Simulation summary

cubic AsB, W on the B site by r²SCAN with HSE06 band edges (remark: a further charge may be stable) => highest stable charge q 1 e